1. Y₄Te₃S₄ (C2/m, monoclinic): HSEsol theoretical VBM–CBM gap 2.1 eV
2. Lu₇Cr₅O₁₈ (P2₁/c, monoclinic): r2SCAN+U (remark: the magnetic order is undecided) magnetic moment 0.1 μB per atom
3. Np₃Ru₂Hg (P4/mmm, tetragonal): PBE formation energy from the elements 0.1 eV/atom
4. MnCo₆Sb (P6̄m2, hexagonal): r2SCAN mean atomic volume 12 Å^3/atom
5. KMnCoP2 (P4/nmm): r2SCAN formation energy from the elements -0.6 eV/atom
6. Cr₅As₃ (Pnma, orthorhombic), compare: mixture: PBEsol against the same mixture formation energy with respect to competing phases (PBEsol) 92 meV atom⁻¹
7. Mn₂SiO₄ (I4̄2d, tetragonal): r2SCAN largest site-resolved magnetic moment 4.01 μB, magnetization 0.00 T, E(lowest non-FM order) − E(FM) -81 meV per magnetic atom; vs expt.: Mn2SiO4 (tephroite, Pnma): ordered moment 4.33 μB (single crystal, for Mn, 20 K, M2 site, antiferromagnetic component, in applied magnetic field, polarized neutron diffraction)
8. Ac2CuTcO6 (P-1): r2SCAN theoretical direct band gap 0.38 eV